First-principles data

With HSE06 ΔSCF on r2SCAN+rVV10 geometries, we obtain for a surface O atom (bonded to H, and to S of the adsorbate; accepting an H bond from O, donating an H bond to O; 0.5 Å above the adsorbate-free surface's top heavy atom) beside reacted atomic S (turned into HOS (with OH from the slab, on Si)) on (101) surface of α-cristobalite SiO2 with a single-silanol density of 4.9 nm⁻² (adsorbed at an areal density of 0.61/nm²) (remark: its lab check passed, but had no case like this; other products may be lower) an O 1s binding energy (referenced to the vacuum level of the adsorbate-free surface, calibrated to one measured line) of 538.63 eV and an oxygen 1s core-electron binding energy shift (ΔCEBE) from the same level in the substrate of 0.68 eV.
Calculations on a surface O atom (bonded to H and 2 Al, and to Zr of the adsorbate; donating an H bond to O; 0.1 Å above the adsorbate-free surface's top heavy atom) beside intact adsorbed Zr(NMe2)4 on hydroxyl-terminated α-Al2O3(0001) at a bridging OH coverage of 15.3 nm⁻² (adsorbed at an areal density of 0.73/nm²) with PBEsol ΔSCF on r2SCAN+rVV10 geometries (remark: its lab check passed, but had no case like this) yield an O 1s binding energy (referenced to the vacuum level of the adsorbate-free surface, calibrated to one measured line) of 535.66 eV and an oxygen 1s core-electron binding energy shift (ΔCEBE) from the same level in the substrate of 1.31 eV.